DFT results

CeNi4Si (Cmmm), (001) slab, top layer CeNi2, then Ni2Si; r2SCAN; work function 3.78 eV
Sr6Al7O16 (I-43d), (110) slab, top layer O (out of SrO2), then half a plane of O and Sr2Al; r2SCAN; work function 3.17 eV